{"formula": "product adduct in the gas-phase ligand-exchange reaction of MoO(CH3)2Cl2 with Al(CH3)3 to give MoO(CH3)3Cl and Al(CH3)2Cl", "case": "singlet", "xc": "ωB97X-V", "Mo–Cl separation for the bond that undergoes scission in the reaction [Å]": 2.95, "Mayer bond order of the reaction's scissile Mo–Cl bond": 0.36, "Al–C separation for the bond that undergoes scission in the reaction [Å]": 4.07, "Mayer bond order of the reaction's scissile Al–C bond": 0.00, "Mo-C bond distance (bond that forms during the reaction) [Å]": 2.11, "Mayer bond order for the molybdenum–carbon bond established in the course of the reaction": 1.12}
{"formula": "gas-phase insertion MoCp2Cl2 + SiCl2 → Mo(SiCl3)Cp2Cl", "xc": "ωB97X-D3(BJ)", "first reactant's reacting Mo–Cl bond length [Å]": 2.44, "Mayer bond order (MBO) of the reactive Mo–Cl bond in the first reactant": 0.91, "Hirshfeld charge q_Mo in reactant 1 [e]": 0.50}
{"formula": "product complex of the gas-phase ligand exchange MoOCl4 + Al(N(CH3)2)3 → MoO(N(CH3)2)Cl3 + Al(N(CH3)2)2Cl", "case": "singlet", "xc": "ωB97X-D3(BJ)", "Mo–Cl separation for the bond that undergoes scission in the reaction [Å]": 2.49, "Mayer bond order of the reaction's scissile Mo–Cl bond": 0.71, "Al–N separation for the bond that undergoes scission in the reaction [Å]": 1.93, "Mayer bond order of the reaction's scissile Al–N bond": 0.62, "Mo-N bond distance (bond that forms during the reaction) [Å]": 2.35, "Mayer bond order for the molybdenum–nitrogen bond established in the course of the reaction": 0.44}
{"formula": "transition state of the gas-phase ligand exchange Mo((CH3)3CN)2Cl2 + AlH3 → MoH((CH3)3CN)2Cl + AlH2Cl", "case": "singlet path, step 2 of 2", "xc": "ωB97X-D3(BJ)", "Mo–Cl separation for the bond that undergoes scission in the reaction [Å]": 2.64, "Mayer bond order of the reaction's scissile Mo–Cl bond": 0.48, "Al–H separation for the bond that undergoes scission in the reaction [Å]": 2.00, "Mayer bond order of the reaction's scissile Al–H bond": 0.23, "Mo-H bond distance (bond that forms during the reaction) [Å]": 1.72, "Mayer bond order for the molybdenum–hydrogen bond established in the course of the reaction": 0.69}
{"formula": "MoCl4 + CH3CH2OH → Mo(CH3CH2O)Cl3 + HCl protolysis transition state in the gas phase", "case": "triplet path", "xc": "ωB97X-D3(BJ)", "d(Mo–Cl) of the breaking bond [Å]": 2.60, "Mayer bond order of the breaking Mo–Cl bond": 0.51, "d(H–O) of the breaking bond [Å]": 1.32, "Mayer bond order of the breaking H–O bond": 0.28, "length of the developing molybdenum–oxygen bond [Å]": 1.93, "forming-bond Mo-O Mayer BO": 0.76}